DFT results

According to r²SCAN, LaC6N9 (Cmcm, #63) has a distance to the convex hull of 279 meV/atom, an atomisation energy per atom of 5.84 eV atom⁻¹ and a mass per unit volume of 2.31 g/cm³.
At the r²SCAN level, the hafnium ruthenium silicide Hf2Ru3Si4 (C2/c, #15) shows a ρλ figure of merit along the worst transport axis of 69.6 ×10⁻¹⁶ Ω m².
At the r²SCAN level, LiBa3Re2O9 (P-3m1) shows a ρλ figure of merit along the worst transport axis of 376 ×10⁻¹⁶ Ω m².
At the r²SCAN level, GdCdSn2 intermetallic (P4/mmm, #123) shows an ε″ (interband, 3 eV) of 13 and an ε″ (interband, 5 eV) of 6.9.
At the r²SCAN level, the yttrium gallium carbide Y4Ga2C (I4/mmm, #139) shows a CIELAB lightness of 76, a CIE 1976 a* coordinate of 3, a yellowness (b*) of 2 and a C* of 4.
At the r²SCAN level, SrPd2GaAl intermetallic (P4/nmm, #129) shows a volume per atom of 20 Å3/atom.
According to r2SCAN+rVV10, the rubidium thallium rhodium bromide RbTl2RhBr6 (P21/c, #14) has an occupation n_4p per Rb atom of 6.0, a normalized first moment of the occupied Rb 4p projected density of states about the VBM of -10.25 eV, an occupation n_6s per Tl atom of 1.9, a normalized first moment of the occupied Tl 6s projected density of states about the VBM of -3.82 eV, an occupation n_6p per Tl atom of 0.9 and an occupation n_4d per Rh atom of 7.8.
At the r2SCAN+rVV10 level, the potassium lanthanum neptunium telluride K4La3NpTe8 (R-3m, #166) shows an electron eff. mass (ab plane) of 0.58 mₑ and an electron effective mass along c of 0.83 mₑ.
At the r²SCAN level, NaLi2(NH)(NH2) (Pm, #6) shows a sodium electric field gradient (V_zz) of 1.29 ×10²¹ V/m², a Na-site field-gradient asymmetry parameter of 0.76, an absolute value of the nuclear quadrupole coupling constant of sodium of 3.25 MHz and a highest ν_NQR(Na) of 1.77 MHz.
According to r²SCAN, Ti5Si2Te (I4/mcm, #140) has a reflectivity at 450 nm of 43 %, a reflectivity at 550 nm of 50 %, a reflectivity at 633 nm of 49 % and a reflectivity at 650 nm of 50 %.
According to r²SCAN, LaY3Sc intermetallic (C2/c, #15) has a magnetic moment per atom of 0.0 Bohr magnetons per atom.
At the r²SCAN level, LiYOTe (P4/nmm, #129) shows a distance to the convex hull of 45 meV/atom, an atomisation energy per atom of 5.14 eV atom⁻¹, a mass per unit volume of 5.12 g/cm³ and a formation energy E_f calculated with spin–orbit coupling (SOC) of -2.433 eV atom⁻¹.
According to r²SCAN, Sr2ZnSbS5 (Cmc21, #36) has a Fermi-level density of states g(E_F) in the presence of SOC of 0.36 per eV per atom.
At the r²SCAN level, VCo2Pt6 intermetallic (C2/m, #12) shows a vanadium electric field gradient (V_zz) of -2.71 ×10²¹ V/m², a V-site field-gradient asymmetry parameter of 0.50, an absolute value of the nuclear quadrupole coupling constant of vanadium of 3.41 MHz, a highest ν_NQR(V) of 0.711 MHz, a cobalt electric field gradient (V_zz) of -2.30 ×10²¹ V/m² and a Co-site field-gradient asymmetry parameter of 0.52.
According to r2SCAN+rVV10, AlAsSe3 (C2/m, #12) has an elastic tensor component C11 of 27.5 GPa, an elastic tensor component C12 of 6.1 GPa, an elastic tensor component C13 of 15.9 GPa, an elastic tensor component C22 of 143 GPa, an elastic tensor component C23 of 5.7 GPa and an elastic tensor component C33 of 23.6 GPa.
At the r²SCAN level, YZr2Zn intermetallic (Immm, #71) shows a zinc electric field gradient (V_zz) of 1.97 ×10²¹ V/m², a Zn-site field-gradient asymmetry parameter of 0.53, an absolute value of the nuclear quadrupole coupling constant of zinc of 5.80 MHz and a highest ν_NQR(Zn) of 1.66 MHz.
According to r²SCAN, the cesium sodium iridium hydride Cs2NaIrH6 (P-3m1, #164) has an occupation n_5p per Cs atom of 6.0, a normalized first moment of the occupied Cs 5p projected density of states about the VBM of -8.09 eV, an occupation n_5d per Ir atom of 8.2, a normalized first moment of the occupied Ir 5d projected density of states about the VBM of -1.03 eV, an occupation n_1s per H atom of 1.3 and a normalized first moment of the occupied H 1s projected density of states about the VBM of -2.25 eV.
At the r2SCAN+rVV10 level, CsRhP2S7 (C2, #5) shows an energy separation between the two highest valence bands of 0.16 eV.
At the r²SCAN level, CsKPoO3 (P-3m1, #164) shows an electron eff. mass (ab plane) of 1.1 mₑ and an electron effective mass along c of 3.3 mₑ.
According to r2SCAN+rVV10, La6SbAs3S2 (C2/m) has a CIELAB lightness of 61, a CIE 1976 a* coordinate of -2, a yellowness (b*) of -2 and a C* of 3.
According to r2SCAN+U, Mn3(SeO3)3·H2O (P-1, #2) has a distance to the convex hull of 0.0 meV/atom and a mass per unit volume of 3.66 g/cm³.
At the r²SCAN level, Cu2UO2(PO4)2 (C2/m, #12) shows an electron effective mass along the b axis of 3.6 mₑ and an electron effective mass at 2° from the c axis of 13 mₑ.
At the r²SCAN level, Zr4ON (C2/c, #15) shows an oxygen electric field gradient (V_zz) of 0.84 ×10²¹ V/m², an O-site field-gradient asymmetry parameter of 0.57, an absolute value of the nuclear quadrupole coupling constant of oxygen of 0.519 MHz, a highest ν_NQR(O) of 0.148 MHz, a nitrogen electric field gradient (V_zz) of -0.91 ×10²¹ V/m² and a N-site field-gradient asymmetry parameter of 0.40.
According to r²SCAN, Ti3V2Ga3 intermetallic (Immm, #71) has a Bader partial charge averaged over Ti sites of 1.01 e, a Bader partial charge averaged over V sites of 0.21 e and a Bader partial charge averaged over Ga sites of -1.15 e.
At the r²SCAN level, HfGa2 (Cmmm) shows an ε″ (interband, 3 eV) of 21 and an ε″ (interband, 5 eV) of 10.
According to r2SCAN+rVV10, K5AsS4Br2 (Amm2) has a distance to the convex hull of 62 meV/atom, an atomisation energy per atom of 3.21 eV atom⁻¹ and a mass per unit volume of 2.40 g/cm³.
At the r²SCAN level, K2Na2Sm4Nb2O13 (C2/c, #15) (remark: 4f levels left out) shows a theoretical energy gap of 4.4 eV.
At the r²SCAN level, Ti2Zn3Ga intermetallic (Pmm2, #25) shows a density of states at the Fermi level of 0.54 per eV per atom.
According to HSE, the barium calcium tantalum nitride BaCaTaN3 (Cmcm, #63) has a theoretical energy gap of 3.0 eV.
According to r2SCAN+rVV10, the cesium lithium gallium phosphide Cs2LiGaP2 (Ibam, #72) has a hole effective mass along a of 0.61 mₑ, an effective mass of holes in the c direction of 1.4 mₑ and a hole mass along the b-axis of 20 mₑ.
At the r2SCAN + SOC level, RbBa2PaS5 (Immm) shows a valence-band spin splitting Δ_v of 0.00 meV, a spin-splitting parameter α of the valence band of 0.00 eV Å, a conduction-electron spin splitting of 0.00 meV and a coefficient α of the linear-in-k spin splitting in the conduction band of 0.00 eV Å.
According to r2SCAN+rVV10, the cesium silver copper sulfide CsAgCu2S2 (C2/m, #12) has a volume per atom of 27 Å3/atom.